DFT results

Within DFT-r2SCAN, titanium aluminide (space group P4/mmm, #123) (CuAu-type (L1₀) structure in equal triaxial tension (negative pressure)) (remark: run without spin, though a magnetic state lies lower at the highest stress) is found to have a bond distance r_Ti–Al (bond with the largest elongation, mean linear strain 10%) of 3.130 Å, a bond distance r_Ti–Al (bond with the largest elongation, mean linear strain 12%) of 3.188 Å, a bond distance r_Ti–Al (bond with the largest elongation, mean linear strain 14%) of 3.246 Å, a bond distance r_Ti–Al (bond with the largest elongation, mean linear strain 16%) of 3.304 Å, a bond distance r_Ti–Al (bond with the largest elongation, mean linear strain 18%) of 3.362 Å and a bond distance r_Ti–Al (bond with the largest elongation, mean linear strain 20%) of 3.420 Å.